Computed values

At the r2SCAN+D4 level, BSiPN₄ (space group R3) (+4.5% biaxial strain in (101̄0), no Poisson relaxation) shows an energy relative to the unstrained cell of 73.74 meV/atom and a mean in-plane stress, positive in tension of 20.61 GPa. At the DFT-r2SCAN level, GaIn₄P₂As₃ (space group Imm2) (+3% biaxial strain in (001), no Poisson relaxation) shows an energy relative to the unstrained cell of 19.46 meV/atom and a mean in-plane stress, positive in tension of 3.713 GPa. At the PET-OMat-S (machine-learned potential) level, rutile GeO₂ (space group P4₂/mnm) (+1% [001] uniaxial strain) shows an energy relative to the unstrained cell of 1.160 meV/atom and a uniaxial stress, positive in tension of 3.723 GPa. According to DFT-r2SCAN, TlSbTeO6 (space group P312) (-1% biaxial strain in the (0001) plane) has an energy relative to the unstrained cell of 2.581 meV/atom and a mean in-plane stress, positive in tension of -2.491 GPa. According to DFT (LDA), RhPt2Zn (space group Cmmm) (-1.5% biaxial strain in the (001) plane) (remark: doubtful) has an energy relative to the unstrained cell of 9.728 meV/atom. According to DFT (LDA), Mg₃ZnO₄ (space group P3m1) (under biaxial strain of -0.75% in the (0001) plane) has an energy relative to the unstrained cell of 0.985 meV/atom and a mean in-plane stress, positive in tension of -1.828 GPa. According to mBEEF, zinc-blende GaSb (space group F-43m) (+2% biaxial strain in the (001) plane) has an energy relative to the unstrained cell of 6.622 meV/atom and a mean in-plane stress, positive in tension of 1.749 GPa. At the DFT-PBEsol level, rhombohedral LaAlO3 (space group R-3c) (-4.5% biaxial strain in the (0001) plane, other dimensions held) shows an energy relative to the unstrained cell of 73.53 meV/atom and a mean in-plane stress, positive in tension of -27.11 GPa. At the PET-OMat-S+D3(BJ) (machine-learned potential) level, 1T-HfSe2 (space group P-3m1) (-3.6% biaxial strain in the (0001) plane) shows an energy relative to the unstrained cell of 27.29 meV/atom and a mean in-plane stress, positive in tension of -5.142 GPa. According to DFT-PBEsol, YRhTe (space group F4̄3m) (under biaxial strain of -0.8% in the (111) plane) has an energy relative to the unstrained cell of 1.715 meV/atom and a mean in-plane stress, positive in tension of -1.508 GPa. At the DFT-PBEsol level, InAl₇N₅AsP₂ (space group Pm) (+2% [010] uniaxial strain) shows an energy relative to the unstrained cell of 2.477 meV/atom and a uniaxial stress, positive in tension of 2.996 GPa. According to PET-OMat-S (machine-learned potential), MnCoZn4 (space group P4/mmm) (-2% uniaxial strain along [100]) has an energy relative to the unstrained cell of 1.314 meV/atom and a uniaxial stress, positive in tension of -1.694 GPa. At the BEEF-vdW level, Lu₂PbI₂ (space group R3̄m) (under biaxial strain of -1.5% in the (0001) plane) shows an energy relative to the unstrained cell of 3.521 meV/atom and a mean in-plane stress, positive in tension of -0.884 GPa. At the PET-OMAD-S (machine-learned potential) level, In2Ga3As4Sb (space group R3m) (+1% biaxial strain in the (0001) plane) shows an energy relative to the unstrained cell of 1.652 meV/atom and a mean in-plane stress, positive in tension of 0.984 GPa. At the DFT-PBEsol level, Cu₂HgSiSeTe₃ (space group Cm) (uniaxial ε_[100] = -3.6%, ε_⊥ = 0) shows an energy relative to the unstrained cell of 10.18 meV/atom and a uniaxial stress, positive in tension of -3.579 GPa. At the PET-OMat-S (machine-learned potential) level, Mg₃SSe₂ (space group Immm) (+2% biaxial strain in (001), no Poisson relaxation) shows an energy relative to the unstrained cell of 7.406 meV/atom and a mean in-plane stress, positive in tension of 2.904 GPa. At the r2SCAN+D4 level, CaF₂ (space group Fm3̄m) (-1% [110] uniaxial strain) shows an energy relative to the unstrained cell of 0.442 meV/atom and a uniaxial stress, positive in tension of -1.061 GPa. At the MS-B86bl level, CsRb₂Ir₃S₆ (space group Cm) (under biaxial strain of +2% in the (001) plane) shows an energy relative to the unstrained cell of 9.681 meV/atom and a mean in-plane stress, positive in tension of 3.514 GPa. At the DFT-PBEsol level, Na2InGaH4 (space group Amm2) (+0.8% uniaxial strain along [001]) shows an energy relative to the unstrained cell of 0.114 meV/atom and a uniaxial stress, positive in tension of 0.289 GPa. At the DFT-r2SCAN level, sinoite (Si₂N₂O) (under biaxial strain of +3% in the (001) plane) shows an energy relative to the unstrained cell of 24.83 meV/atom and a mean in-plane stress, positive in tension of 11.51 GPa. At the GFN1-xTB (tight binding) level, In₂Al₂NP₃ (space group Pmm2) (-3% [010] uniaxial strain) shows an energy relative to the unstrained cell of 5.242 meV/atom and a uniaxial stress, positive in tension of -2.666 GPa. At the DFT-r2SCAN level, Ag₂HgSiSe₃Te (space group Cm) (under biaxial strain of -0.75% in the (001) plane) shows an energy relative to the unstrained cell of 0.406 meV/atom and a mean in-plane stress, positive in tension of -0.324 GPa. According to DFT (LDA), B2 TiCo (space group Pm3̄m) (under biaxial strain of +1% in the (110) plane) (remark: doubtful) has an energy relative to the unstrained cell of 1.488 meV/atom and a mean in-plane stress, positive in tension of 2.258 GPa. At the DFT-r2SCAN level, Li₂GeSe₂Te (space group Imm2) (under biaxial strain of -1.5% in the (001) plane) shows an energy relative to the unstrained cell of 1.716 meV/atom and a mean in-plane stress, positive in tension of -0.719 GPa. At the DFT-r2SCAN level, ZrCoBi (space group F4̄3m) (+2% [110] uniaxial strain) shows an energy relative to the unstrained cell of 3.890 meV/atom and a uniaxial stress, positive in tension of 3.151 GPa. At the PET-OMat-S (machine-learned potential) level, HfTi₂V₆Mn₃ (space group Immm) (under biaxial strain of -2.4% in the (001) plane) shows an energy relative to the unstrained cell of 15.47 meV/atom and a mean in-plane stress, positive in tension of -7.643 GPa. According to PET-OMat-S (machine-learned potential), ε-Ti₂N (+1.5% [110] uniaxial strain) has an energy relative to the unstrained cell of 2.167 meV/atom and a uniaxial stress, positive in tension of 3.483 GPa. At the DFT-r2SCAN level, YGaCO (space group R3̄m) (-3% [11̄00] uniaxial strain) shows an energy relative to the unstrained cell of 10.85 meV/atom and a uniaxial stress, positive in tension of -8.545 GPa. At the DFT-PBEsol level, Lu₂BiSbO₆ (space group R3) (+1% biaxial strain in (0001), no Poisson relaxation) shows an energy relative to the unstrained cell of 1.478 meV/atom and a mean in-plane stress, positive in tension of 1.500 GPa. According to WC, SnSiO4 (space group Cmmm) (+2% biaxial strain in the (010) plane) has an energy relative to the unstrained cell of 16.82 meV/atom and a mean in-plane stress, positive in tension of 12.63 GPa. According to DFT-PBEsol, Cs₂HgGeSe₄ (space group I4̄2m) (-2.4% [110] uniaxial strain) has an energy relative to the unstrained cell of 0.843 meV/atom and a uniaxial stress, positive in tension of -0.356 GPa. According to DFT-PBEsol, Ga₂AlPAs₂ (space group P3m1) (under biaxial strain of +0.75% in the (0001) plane) has an energy relative to the unstrained cell of 1.194 meV/atom and a mean in-plane stress, positive in tension of 1.256 GPa.